DFT results

amorphous GaZnO_x (Ga/Zn = 1/2), O atom (bonded to 1 Ga and 3 Zn; to 3 Zn without the defect; 1.97 Å from the defect) at interstitial H (charge -1; as a hydroxyl; nearest metals Zn at 2.4 Å, Zn at 2.5 Å, Zn at 2.6 Å, Zn at 2.6 Å and Ga at 3.2 Å) by LAK on r²SCAN geometries (remark: such values missed their lab check; a learned potential made the glass; metals trap two of the electrons, and in HSE06 such forms are almost never as stable as charge +1; includes a lasting rearrangement of the glass) => quadrupole coupling C_Q of ¹⁷O -1.48 MHz